CoFeGe2 in P-31m | r2SCAN | volume 14.1 Å³/atom
Sn3Ga2Sr in Pnma | r2SCAN | theoretical least direct gap 0.12 eV
Bi2Se3 in P63/m | HSE06 | theoretical least direct gap 1.51 eV; vs experimental value: Bi2Se3 (tetradymite, R-3m): band gap = 0.27 eV (298 K)
K4BN2Cl in Pm | r2SCAN | density 2.03 g/cm³ | energy above competing phases 21 meV/atom | cohesive energy 3.52 eV/atom
CaLi5F7 in Cmcm | HSE06 | theoretical band gap 9.32 eV
AlScMgS4 in Pnma, nonmagnetic calculation | r2SCAN+rVV10 | energy of formation -1.74 eV/atom
CuNiV2Si2 in Pmn21 | r2SCAN | largest atomic moment 1.00 μB | magnetisation 0.00 T | size of the spin polarisation at Fermi level 0.00 % | lead of parallel spins over the best other order -15 meV per magnetic atom
Ni2Ge in P63/mmc | r2SCAN | net moment 0.00 μB/atom
AlAu2 in Pnma | r2SCAN | density 14.14 g/cm³ | cohesive energy 3.80 eV/atom | states at Fermi level 0.195 per eV per atom
ZnInHfN3 in R3m | r2SCAN | energy of formation -0.76 eV/atom
VGaO3 in P63/mmc | HSE06 | energy of formation -2.31 eV/atom
FePd2Se2 in Ibam | r2SCAN | energy of formation -0.26 eV/atom